{"formula": "In2SbTe2", "sg": "C2/m", "xc": "r2SCAN+rVV10", "crystallographic density D_x [g cm⁻³]": 6.22, "energy above the convex hull of competing phases [meV per atom]": 24, "cohesive energy [eV/atom]": 2.95}